Relaxed structures from a DFT study of these cases:
- cleavage on the (010) plane of IrSi (Pnma); MnP-type structure, axes b < a < c
- the (010) surface of IrSi (Pnma); MnP-type structure, axes b < a < c, cut between atomic planes 1.63 Å apart, with Ir and Si outermost on both sides

They can include metastable forms, forms that only their symmetry keeps from distorting, and reference structures, such as a clean host or a free molecule. Many lattices were held, and may come from another functional. Learned potentials proposed many of the starting structures, and made any amorphous part.

A slab (20 Ir and 20 Si atoms), relaxed in r2SCAN with the first 12 atoms held:
40
Lattice="5.541 0 0 0 6.2704 0 0 0 28.8" pbc="T T F"
Si 3.776 0.396 12.751
Si 1.006 2.74 12.751
Ir 2.779 4.423 12.751
Ir 0.008 4.983 12.751
Ir 5.533 1.288 14.376
Ir 2.762 1.847 14.376
Si 4.535 3.531 14.376
Si 1.765 5.875 14.376
Si 3.776 0.396 16.001
Si 1.006 2.74 16.001
Ir 2.779 4.423 16.001
Ir 0.008 4.983 16.001
Si 3.79 0.172 6.545
Ir 2.872 4.392 6.587
Ir 5.414 1.219 7.876
Si 1.659 5.86 7.9
Ir 2.671 1.786 7.976
Si 4.483 3.483 7.958
Si 3.789 0.395 9.521
Si 1.005 2.73 9.46
Ir 0 4.962 9.494
Ir 2.77 4.402 9.611
Ir 5.52 1.286 11.134
Si 4.541 3.512 11.14
Ir 2.749 1.837 11.159
Si 1.749 5.904 11.155
Ir 5.52 1.298 17.594
Ir 2.75 1.849 17.619
Si 4.52 3.502 17.598
Si 1.771 5.893 17.613
Ir 0 5.003 19.141
Si 1.019 2.74 19.232
Si 3.776 0.405 19.292
Ir 2.77 4.444 19.259
Ir 5.442 1.349 20.776
Si 1.712 5.923 20.795
Ir 2.643 1.916 20.876
Si 4.43 3.545 20.853
Si 1.019 2.963 22.207
Ir 0.102 5.013 22.166

A slab (20 Ir and 20 Si atoms), relaxed in r2SCAN with the first 12 atoms held:
40
Lattice="5.541 0 0 0 6.2704 0 0 0 28.8" pbc="T T F"
Si 3.776 0.396 12.751
Si 1.006 2.74 12.751
Ir 2.779 4.423 12.751
Ir 0.008 4.983 12.751
Ir 5.533 1.288 14.376
Ir 2.762 1.847 14.376
Si 4.535 3.531 14.376
Si 1.765 5.875 14.376
Si 3.776 0.396 16.001
Si 1.006 2.74 16.001
Ir 2.779 4.423 16.001
Ir 0.008 4.983 16.001
Si 1.24 2.577 6.283
Ir 2.677 4.302 6.681
Ir 5.503 1.434 7.906
Si 4.489 3.571 7.926
Si 1.712 5.951 7.946
Ir 2.721 1.864 7.999
Si 3.792 0.373 9.465
Si 1.018 2.733 9.54
Ir 0.018 5.016 9.482
Ir 2.79 4.418 9.6
Ir 5.527 1.297 11.147
Ir 2.763 1.839 11.12
Si 4.544 3.523 11.139
Si 1.753 5.912 11.165
Ir 5.533 1.297 17.632
Ir 2.756 1.838 17.606
Si 4.523 3.494 17.588
Si 1.774 5.882 17.614
Si 3.789 0.402 19.213
Ir 0.02 4.988 19.153
Si 1.022 2.762 19.287
Ir 2.788 4.39 19.27
Ir 5.491 1.272 20.753
Ir 2.733 1.701 20.847
Si 4.482 3.454 20.806
Si 1.719 5.834 20.827
Ir 5.447 5.103 22.072
Si 4.01 0.558 22.469

A slab (20 Ir and 20 Si atoms), relaxed in r2SCAN with the first 12 atoms held:
40
Lattice="5.541 0 0 0 6.2704 0 0 0 28.8" pbc="T T F"
Si 3.776 0.396 12.751
Si 1.006 2.74 12.751
Ir 2.779 4.423 12.751
Ir 0.008 4.983 12.751
Ir 5.533 1.288 14.376
Ir 2.762 1.847 14.376
Si 4.535 3.531 14.376
Si 1.765 5.875 14.376
Si 3.776 0.396 16.001
Si 1.006 2.74 16.001
Ir 2.779 4.423 16.001
Ir 0.008 4.983 16.001
Si 3.857 1.204 6.005
Ir 3.767 5.541 7.339
Ir 5.481 1.299 7.807
Si 4.552 3.446 7.831
Si 1.567 5.87 7.777
Ir 2.737 1.84 8.047
Si 3.84 0.406 9.543
Si 0.979 2.728 9.466
Ir 0.064 4.991 9.512
Ir 2.834 4.338 9.631
Si 4.546 3.505 11.147
Si 1.766 5.885 11.13
Ir 5.525 1.285 11.162
Ir 2.744 1.83 11.155
Ir 5.514 1.305 17.598
Ir 2.755 1.85 17.59
Si 4.537 3.521 17.622
Si 1.775 5.901 17.606
Ir 0.063 5.067 19.122
Si 1.07 2.729 19.209
Ir 2.835 4.414 19.241
Si 3.749 0.408 19.287
Ir 5.508 1.295 20.705
Ir 2.711 1.836 20.945
Si 1.782 5.96 20.921
Si 4.337 3.535 20.975
Ir 0.997 3.864 21.413
Si 1.087 1.932 22.747

A slab (20 Ir and 20 Si atoms), relaxed in r2SCAN with the first 8 atoms held:
40
Lattice="5.541 0 0 0 6.2704 0 0 0 27.1" pbc="T T F"
Ir 5.534 1.288 12.753
Ir 2.763 1.847 12.753
Si 4.536 3.531 12.753
Si 1.766 5.874 12.753
Si 3.777 0.395 14.378
Si 1.007 2.739 14.378
Ir 2.78 4.423 14.378
Ir 0.009 4.982 14.378
Si 4.496 3.396 6.347
Si 1.725 6.009 6.347
Ir 5.442 1.291 6.446
Ir 2.671 1.844 6.446
Ir 2.768 4.45 7.772
Ir 5.538 4.955 7.772
Si 3.778 0.39 7.877
Si 1.007 2.745 7.877
Ir 5.523 1.274 9.514
Ir 2.753 1.861 9.514
Si 4.523 3.54 9.498
Si 1.752 5.865 9.498
Si 3.769 0.394 11.125
Si 0.999 2.74 11.125
Ir 2.767 4.426 11.115
Ir 5.537 4.979 11.115
Ir 0.006 1.291 16.015
Ir 2.776 1.844 16.015
Si 4.544 3.53 16.006
Si 1.774 5.876 16.006
Si 3.791 0.405 17.632
Si 1.02 2.729 17.632
Ir 2.79 4.409 17.617
Ir 0.02 4.996 17.617
Si 4.535 3.525 19.253
Si 1.765 5.88 19.253
Ir 0.005 1.315 19.359
Ir 2.775 1.82 19.359
Ir 2.871 4.426 20.685
Ir 0.101 4.979 20.685
Si 3.818 0.261 20.783
Si 1.047 2.874 20.783
